Calculated properties

gaseous Cu(acac)(NCMe)⁻, doublet, rearranged, anion of: (acetonitrile)(acetylacetonato)copper
functional: ωB97X-D3(BJ)
zero-point energy: 4.265 eV

gaseous SbCl3(PMe3)⁻, doublet, anion of: trichloro(trimethylphosphine)antimony
functional: ωB97X-D3(BJ)
zero-point energy: 3.220 eV

gaseous Fe(CO)3(py)⁺, quartet, cation of: tricarbonyl(pyridine)iron
functional: ωB97X-D3(BJ)
remark: a ground state's spin is unsure
zero-point energy: 3.111 eV

gaseous MoO2Cl2(thf)⁻, doublet, in loosely held pieces, anion of: dichlorodioxo(tetrahydrofuran)molybdenum
functional: ωB97X-D3(BJ)
zero-point energy: 3.472 eV

gaseous PdF(acac)⁺, doublet, cation of: (acetylacetonato)fluoropalladium
functional: ωB97X-D3(BJ)
zero-point energy: 3.105 eV

gaseous ScCl3(thf), name: trichloro(tetrahydrofuran)scandium
functional: ωB97X-D3(BJ)
zero-point energy: 3.374 eV

gaseous WHEt5⁺, doublet, rearranged, cation of: pentaethylhydridotungsten
functional: ωB97X-D3(BJ)
zero-point energy: 9.084 eV

gaseous Cu(Me-amd)2⁻, singlet, rearranged, anion of: bis(N,N'-dimethylacetamidinato)copper
functional: ωB97X-D3(BJ)
zero-point energy: 7.139 eV

gaseous NbF5(OMe2)⁺, doublet, in loosely held pieces, cation of: (dimethyl ether)pentafluoroniobium
functional: ωB97X-D3(BJ)
zero-point energy: 2.430 eV

gaseous NbHEt4, name: tetraethylhydridoniobium
functional: ωB97X-D3(BJ)
zero-point energy: 7.263 eV

gaseous SbCl2(NiPr2)⁻, doublet, anion of: dichloro(diisopropylamido)antimony
functional: ωB97X-D3(BJ)
zero-point energy: 5.364 eV

gaseous CoCp(PMe3)⁻, doublet, anion of: (cyclopentadienyl)(trimethylphosphine)cobalt
functional: ωB97X-D3(BJ)
remark: more diffuse functions might bind the anion more; the ion is at best metastable
zero-point energy: 5.341 eV

gaseous NbF4(NHtBu)⁻, doublet, anion of: (tert-butylamido)tetrafluoroniobium
functional: ωB97X-D3(BJ)
zero-point energy: 3.976 eV

gaseous SbH(tBu)2⁻, doublet, anion of: bis(tert-butyl)hydridoantimony
functional: ωB97X-D3(BJ)
remark: the ion is at best metastable
zero-point energy: 6.702 eV

gaseous Nb(CF3)Cl4⁻, doublet, anion of: tetrachloro(trifluoromethyl)niobium
functional: ωB97X-D3(BJ)
zero-point energy: 0.480 eV

gaseous TeH(NHtBu)⁺, doublet, cation of: (tert-butylamido)hydridotellurium
functional: ωB97X-D3(BJ)
remark: the ion is at best metastable
zero-point energy: 3.971 eV

gaseous MnCp(CO)(NH3)⁻, quartet, in loosely held pieces, anion of: ammine(carbonyl)(cyclopentadienyl)manganese
functional: ωB97X-D3(BJ)
zero-point energy: 3.416 eV

gaseous Y(NH2)(OiPr)2, name: amidodiisopropoxoyttrium
functional: ωB97X-D3(BJ)
zero-point energy: 5.989 eV

gaseous Mg(OH)(acac), name: (acetylacetonato)(hydroxo)magnesium
functional: ωB97X-D3(BJ)
zero-point energy: 3.430 eV

gaseous LaCp2(SH), name: bis(cyclopentadienyl)(sulfanyl)lanthanum
functional: ωB97X-D3(BJ)
zero-point energy: 4.812 eV

gaseous MgPhCl, name: chloro(phenyl)magnesium
functional: ωB97X-D3(BJ)
zero-point energy: 2.509 eV